DFT results

Formula  Symmetry  System  Functional  Remark  Result
amorphous In-Ga-Zn oxide (In:Ga:Zn = 4:2:3)  -  In atom (neighbours O at 2.05, 2.12, 2.12, 2.15, 2.19 and 2.61 Å; nearest metal Zn at 3.12 Å; 4.78 Å from the defect) at an O vacancy (charge +1; the missing O was bonded to 2 In and 1 Zn; nearest metals In at 2.0 Å, Zn at 2.1 Å, In at 2.2 Å, Ga at 3.5 Å and In at 3.5 Å)  HSE06 on r2SCAN geometries  a learned potential made the glass; it may ionize in a larger cell; this form is never the stable one in HSE06  net s spin on the atom (in its PAW sphere) 0.003 electrons; net p spin on the atom (in its PAW sphere) 0.001 electrons; net d spin on the atom (in its PAW sphere) 0.000 electrons
the gas-phase dissociative electron attachment e⁻ + GeCl3(acac) → GeCl3 + acac⁻  -  acac: acetylacetonato  B2GP-PLYP-D3(BJ)//ωB97X-D3(BJ)  not checked against measurements  thermochemical threshold energy at 0 K 0.34 eV
zinc-blende GaAs  F4̄3m, No. 216  v_Ga-As_Ga associate, most favourable atomic arrangement for each defect charge  DFT (r2SCAN)  -  relaxation volume (charge -2, Fermi level at the valence band top) -9.0 Å³; relaxation volume (charge -2, Fermi level at the conduction band bottom) -44.5 Å³; slope of the formation energy with tensile biaxial strain in the (001) plane (charge -2, Fermi level at the valence band top) 47 meV/%; slope of the formation energy with tensile strain under uniaxial stress along [110] (charge -2, Fermi level at the valence band top, minimum over orientations) 16 meV/%; slope of the formation energy with tensile strain under uniaxial stress along [110] (charge -2, Fermi level at the valence band top, maximum over orientations) 29 meV/%
a-InGaZnO₄  -  O atom (of a hydroxyl; neighbours Zn at 1.99 Å (which has 4 O), In at 2.18 Å (6 O), Zn at 2.31 Å (5 O); H at 0.978 Å; 0.98 Å from the defect) at interstitial H (charge +1; as a hydroxyl; nearest metals Zn at 2.3 Å, In at 2.5 Å, Zn at 2.6 Å, Ga at 2.6 Å and Zn at 2.8 Å)  DFT (r2SCAN)  not checked against measurements; a learned potential made the glass; without the cell's charged background, about 0.2 eV higher per unit of positive charge; with the core hole its sign may differ  initial-state O 1s binding-energy shift (relative to its element's mean in the defect-free film) 0.62 eV; initial-state O 1s binding-energy shift (relative to the same atom without the defect) 0.70 eV
an isolated pair of neutral Sr and Nb atoms  -  lowest electronic state found  scalar-relativistic r2SCAN  -  highest occupied orbital energy (1.3 Å apart) -3.55 eV; highest occupied orbital energy (1.4 Å apart) -2.90 eV; highest occupied orbital energy (1.5 Å apart) -2.88 eV; highest occupied orbital energy (1.6 Å apart) -2.72 eV; highest occupied orbital energy (1.8 Å apart) -2.59 eV; highest occupied orbital energy (2 Å apart) -3.37 eV
wurtzite GaN  -  Hᵢ-F_N associate, charge +1, C1 symmetry, local vibrational mode: the highest of 4  DFT (r2SCAN)  -  harmonic wavenumber 1894 cm-1; harmonic wavenumber (72-site cell, one k-point) 1910 cm-1; harmonic wavenumber (D in place of the defect's H) 1350 cm-1
wurtzite ZnO  P6₃mc, No. 186  P_O center, neutral charge state, 1 unpaired electron, defect concentration 1 × 10²⁰ cm⁻³  PBEsol (partly with r2SCAN force constants) + T-matrix and Boltzmann transport  the same calculation in r2SCAN missed its lab check; leaves out scattering by the defect's spin or reorientation; the change in the bonds probably reaches beyond the atoms calculated; sensitive to a small gap between the defect's levels  mean phonon-defect scattering rate (1.5 THz) 18 ns⁻¹; mean phonon-defect scattering rate (2 THz) 80 ns⁻¹; mean phonon-defect scattering rate (3 THz) 60 ns⁻¹; mean phonon-defect scattering rate (4 THz) 50 ns⁻¹
Co(0001) (clean surface)  -  reaction Hf(NMe2)4 → Hf(NMe2)3* + NMe2* (Hf(NMe2)4 = tetrakis(dimethylamido)hafnium) at a full inhibitor layer of aniline (bound by aniline → C6H6N* + ½ H2; 2.0 per nm²), less one molecule per cell,, 1.47 nm² supercell, gas pressure 10 Pa  transition-state theory on rev-vdW-DF2//r2SCAN+rVV10  not checked against measurements; from a constrained structure, not a true saddle; the top may be a constrained point on the way into the layer; with estimated vibrations  Arrhenius activation energy of the reaction from the adsorbed state (250 °C) 0.13 eV; log10 of the rate constant of the reaction from the adsorbed state in s⁻¹ (250 °C) 10.8; log10 of the reverse rate constant in s⁻¹ (250 °C) 8.7; log10 of the forward rate per site in s⁻¹, ignoring the reverse reaction (250 °C) 3.9
bare W(110)  -  reaction Hf(NMe2)4 → Hf(NMe2)3* + NMe2* (Hf(NMe2)4 = tetrakis(dimethylamido)hafnium) at a full inhibitor layer of acetylacetone (enol) (bound by Hacac → C5H7O2* + ½ H2; 2.7 per nm²), 1.48 nm² cell  rev-vdW-DF2//r2SCAN+rVV10  not checked against measurements; an unconfirmed saddle; the inhibitors move aside, over an unknown barrier  transition-state energy (relative to the separated reactants) 1.45 eV; activation barrier (from the adsorbed state) 2.09 eV; shift of the transition-state energy by the inhibitor (inhibited less uninhibited surface, each at its best site) 4.45 eV
aqueous-phase scission of the indium–nitrogen bond in In(OH)F(H₂O)-NHIn(OH)₂(H₂O) (a molecular model for InN) by the OH⁻ ion  -  1 M etchant, +3 explicit H2O, hydrolytic cleavage  r2SCAN-D4/SMD//B3LYP-D4  this method missed its lab check; the change with temperature is unreliable; the metal has fewer neighbors than in many solids, so may react far more easily than its film; the metal may hold too few waters; ωB97M-V's barriers on metals are below measured ones; forms with a further bridge, which can be much lower, were left out  log10 of the Eyring rate per bond in s⁻¹ (80 °C, 1 mol/L of etchant) 4.8
gas-phase dissociative electron attachment e⁻ + AlCl(NHtBu) → AlCl + NHtBu⁻  -  -  PBE0-D3(BJ)//ωB97X-D3(BJ)  not checked against measurements  thermochemical threshold energy at 0 K 1.66 eV
Bi2 supported on H-capped Si(111), with a single H atom per top-layer Si atom  -  unreacted with the surface  rev-vdW-DF2  the same calculation in r2SCAN+rVV10 missed its lab check  energy of the heaped or upright form less the flat-lying form 0.05 eV
amorphous fluorinated silicon oxide (SiOF) with 7 at.% fluorine (simulation cell Si₃₆F₈O₆₈)  -  one H2O molecule, at the bottleneck of one cell, in a ring of 10 Si and 10 O atoms, centered 2.37 Å from the nearest atom of the unperturbed glass, shortest contact H–F 1.80 Å  transition-state theory on r2SCAN+rVV10  not checked against measurements; the glass is a bond-switching model; uncertain by an order of magnitude or more; a real film may be far more permeable  log10 of the permeability in mol/(m s Pa) (that cell's, dilute gas, 200 °C) -13.0; log10 of the permeability in mol/(m s Pa) (that cell's, dilute gas, 400 °C) -13.3; log10 of the permeability in mol/(m s Pa) (that cell's, dilute gas, 900 °C) -13.4
SiH₃OC(CF₃)(CHC(CF₃)(O))* → SiH₂OC(CF₃)(CHC(CF₃)(O))* + H* on Ir(211)  -  -  harmonic transition-state theory on r2SCAN+rVV10//rev-vdW-DF2  the same calculation in rev-vdW-DF2 missed its lab check on barriers; a pose with a barely broken bond is lower; it probably has a faster way to split; the saddle is mainly another motion than the bond's breaking  log10 of the backward rate constant in s⁻¹ (300 °C, per site at unit coverages) -5.5
short-circuited Ru(0001)/Pca2_1-Hf₀.₅Zr₀.₅O₂(111)/Ru(0001) heterostructure  -  6 cation planes thick, ordered alloy, hcp Ru strained to fit the film, abrupt single-domain model, polarization counted from cubic fluorite, with Nb in place of all the outermost cations and 1/2 O added for each outermost cation at its top interface  PBEsol with a finer k-mesh on r2SCAN+rVV10 geometries  not checked against measurements  energy difference between the polarities (polarized up minus down) -0.47 J/m²
amorphous indium gallium oxide with an atomic In:Ga ratio of 3:1  -  O atom (bonded to 2 In and 1 Ga at 1.86 to 2.14 Å), sample 2, generated by quenching, no defect introduced  r2SCAN with semicore states  such values missed their lab check; a learned potential made the glass  quadrupole coupling C_Q of ¹⁷O 4.56 MHz